Simulation summary

- monoclinic La4IrIn in No. 15, recoil-free γ-ray resonance absorption by iridium-193: r²SCAN Ir quadrupole splitting 6.30 mm/s, EFG V_zz (Ir) 40.5 ×10²¹ V/m², η of the EFG at Ir 0.24
- LaHPo in P-6m2, Ti on La's site: DD-RSH-CAM donor level (+1/0) above E_v 0.85 eV, donor level (+1/0) below E_c 1.46 eV, acceptor level (0/-1) above E_v 1.54 eV, acceptor level (0/-1) below E_c 0.77 eV
- schafarzikite-type zinc antimonite, fluorine substitutional on oxygen, site 8h at 0.14 0.4 0, in the growth that favours it most: r²SCAN with HSE06 band edges energy of defect formation with the Fermi level at the gap centre -0.09 eV
- rhombohedral Nb2Mn3Pt in No. 166: r²SCAN EFG V_zz (Pt) -4.57 ×10²¹ V/m², η of the EFG at Pt 0.30
- rhombohedral RbSmO2 in No. 166, vanadium substitutional on samarium: r²SCAN with HSE06 band edges (remark: further charges may be stable) zero-phonon line energy E_ZPL for capture of a hole by the defect with charge +1 2.69 eV, relaxation energy for hole capture in charge state +1 1.09 eV, average vibrational quantum for hole capture by a center of charge +1 61 meV, lower limit of the Huang-Rhys parameter for hole capture at q = +1 17.9, crossing-point barrier for nonradiative multiphonon hole capture by the center in charge state +1 0.59 eV, E_em (radiative h⁺ capture, initial charge +1) 1.60 eV
- monoclinic CoAu2F8 in No. 12: r²SCAN+U+rVV10 EFG V_zz (Au) -25.5 ×10²¹ V/m², η of the EFG at Au 0.30
- P-43m Cu3TaSe4(110) on Fd-3m MgAl2O4(110): r²SCAN+rVV10 W_sep 0.89 J/m2, interface dipole 2.72 eV
- orthorhombic Ba2Nb2O7 in No. 36, fluorine substitutional on oxygen, site 4a at 0 0.3 0.21: r²SCAN with HSE06 band edges (remark: further charges may be stable) relaxation energy for hole capture in charge state 0 0.64 eV, emission FWHM at 300 K for hole capture in charge state 0 0.57 eV
- orthorhombic magnesium metaniobate in No. 60, oxygen interstitial, in the growth that favours it most: r²SCAN with HSE06 band edges formation energy at the VBM for charge state +3 -0.38 eV
- Sc2Mn3Ir in C2/m: r²SCAN ρλ along the worst axis 22.4 ×10⁻¹⁶ Ω m²
- orthorhombic HfSnO4 in No. 65, manganese substitutional on hafnium, in the growth that favours it most: r²SCAN with HSE06 band edges (remark: further charges may be stable) formation energy at the VBM for charge state +3 0.78 eV, formation energy at the VBM for charge state +1 0.75 eV, formation energy at the VBM for charge state 0 0.63 eV, formation energy at the VBM for charge state -1 3.39 eV, formation energy at the VBM for charge state -2 6.81 eV
- monoclinic technetium trioxide fluoride in No. 14, at 300 K: r²SCAN+rVV10 lattice thermal conductivity along the b axis within a single 100 nm grain 1.7 W/m-K
- monoclinic HfVSe4 in No. 12: r²SCAN + spin-orbit coupling magneto-crystalline anisotropy energy density K_MCA 0.17 MJ/m³
- tetragonal YMnCoSi2 in No. 119: r²SCAN + spin-orbit coupling magneto-crystalline anisotropy energy density K_MCA -0.21 MJ/m³, magnetocrystalline anisotropy (MCA) -0.051 meV per magnetic atom
- monoclinic La3Pt2Sn4 in No. 12: r²SCAN EFG V_zz (Pt) 13.2 ×10²¹ V/m², η of the EFG at Pt 0.70
- cubic Ca3Mo2Si3O12 in No. 230, at 300 K: r²SCAN+U upper cut-off frequency enclosing 50% of the integrated spectral thermal conductivity κ(ω) 69 cm^-1, upper cut-off frequency enclosing 90% of the integrated spectral thermal conductivity κ(ω) 199 cm^-1